First-principles data

Task: estimate the optB88-vdW result for the (100) surface of Ca2Pd3Sb2 (C2/m) (9.9 Å film) (remark: doubtful: it includes the strain energy of another functional's geometry).
Answer: surface energy 0.86 J/m2

Q: What does HSE12s give for the (100) face of Pt$_{2}$CuIn (I4/mmm) (8.1 Å film) (remark: doubtful: it includes the strain energy of another functional's geometry)?
A: The surface energy is 1.59 J/m2.

Q: What does DFT (r2SCAN) give for the (110) surface of Au8Ag (I4/mmm) (18.3 Å film)?
A: The surface energy is 1.00 J/m2.

Q: What does DFT-PBEsol give for the (010) face of ordered Hf$_{0.2}$Ti$_{0.8}$N (Immm) (4.3 Å film)?
A: The surface energy is 1.60 J/m2.

Task: estimate the DFT (r2SCAN) result for the (010) face of ScBi$_{2}$S$_{4}$Cl (C2/m) (7.8 Å film).
Answer: surface energy 0.45 J/m2

Task: estimate the MACE-MPA-0 (machine-learned potential) result for the (10$\bar{1}$0) face of Zr$_{6}$ZnSb$_{2}$ (P$\bar{6}$2m) (13.2 Å film).
Answer: surface energy 1.30 J/m2

Task: estimate the BEEF-vdW result for the (110) face of Rh$_{4}$PtAl$_{5}$ (P4/mmm) (6.2 Å film) (remark: doubtful: it includes the strain energy of another functional's geometry).
Answer: surface energy 1.74 J/m2

Q: What does DFT (r2SCAN) give for the (11$\bar{2}$0) face of KRhF$_{6}$ (R$\bar{3}$) (11.2 Å film)?
A: The surface energy is 0.11 J/m2.

Task: estimate the DFT (r2SCAN) result for the (100) face of SrScPt$_{2}$Zn (I$\bar{4}$m2) (8.3 Å film).
Answer: surface energy 1.11 J/m2

Task: estimate the rev-vdW-DF2 result for the (100) face of BaAu$_{2}$P$_{4}$ (Fddd) (6.5 Å film) (remark: doubtful: it includes the strain energy of another functional's geometry).
Answer: surface energy 1.13 J/m2

Q: What does DFT (r2SCAN) give for the (110) face of Ba$_{2}$P (Fd$\bar{3}$m) (11.6 Å film)?
A: The surface energy is 0.50 J/m2.

Q: What does MACE-MPA-0 (machine-learned potential) give for the (110) face of Mg$_{2}$RhAu (P4/mmm) (11.4 Å film)?
A: The surface energy is 1.05 J/m2.

Task: estimate the r²SCAN+SOC result for the (100) surface of SrIrGe3 (I4mm) (8.9 Å film) (remark: doubtful: it includes the strain energy of another functional's geometry).
Answer: surface energy 0.93 J/m2

Task: estimate the DFT-PBEsol result for the (001) face of Sr$_{2}$Ag (Pnma) (11.1 Å film).
Answer: surface energy 0.50 J/m2

Q: What does HSE12s+SOC give for the (101) face of NbRh (P4/mmm) (6.8 Å film) (remark: doubtful: it includes the strain energy of another functional's geometry)?
A: The surface energy is 2.53 J/m2.

Task: estimate the MS-B86bl result for the (100) surface of SrS3 (Aea2) (16.9 Å film).
Answer: surface energy 0.20 J/m2